scheelite-type ScVO4 in I41/a, neutral Sc vacancy, 24-atom cell, from the pure elements; r²SCAN+D3(BJ); defect formation energy: 15.0 eV
La2NiIn10 in I4/mmm, neutral In-on-La antisite, 26-atom cell, from the pure elements; GGA-PBEsol (remark: doubtful); defect formation energy: 2.0 eV
K4Ag2SbBi in Amm2, neutral Sb vacancy, 32-atom cell, from the pure elements; r2SCAN meta-GGA (remark: doubtful); defect formation energy: 3.1 eV
Sn₂Pt₂S₇Te in Cm, no. 8, neutral Va_S (site 5 of 5), 24-atom cell, from the pure elements; MACE-MPA-0 (machine-learned potential); defect formation energy: 1.6 eV
BaPbTi₂O₆ in Amm2, no. 38, neutral Va_O (site 4 of 4), 30-atom cell, from the pure elements; GGA-PBEsol; defect formation energy: 5.0 eV
BaSr₃Zn₂ in C2/m, no. 12, neutral Va_Zn (site 1 of 2), 36-atom cell, from the pure elements; r²SCAN+SOC (remark: doubtful: it includes the strain energy of another functional's geometry); defect formation energy: 0.7 eV
La3CoGa3Ge2 in P31m, neutral Ga interstitial, 27-atom cell, from the pure elements; r2SCAN meta-GGA; defect formation energy: 0.4 eV
Sc₄Sb₃Se in Cmmm, no. 65, neutral Hᵢ, 32-atom cell, from the pure elements; SevenNet-l3i5 (machine-learned potential); defect formation energy: 0.1 eV
CrIr₂Rh in P4/mmm, no. 123, neutral Va_Rh, 32-atom cell, from the pure elements; r²SCAN+rVV10; defect formation energy: 3.0 eV
In2TeSe in R-3m, neutral Te vacancy, 28-atom cell, from the pure elements; r²SCAN+D3(BJ) (remark: doubtful: it includes the strain energy of another functional's geometry); defect formation energy: 1.4 eV
AlPSSe₃ in P1, no. 1, neutral Va_S, 36-atom cell, from the pure elements; GGA-PBEsol; defect formation energy: 1.6 eV
SrMoF₆ in Fm3̄m, no. 225, neutral Va_Sr, 32-atom cell, from the pure elements; r2SCAN meta-GGA (remark: doubtful); defect formation energy: 6.9 eV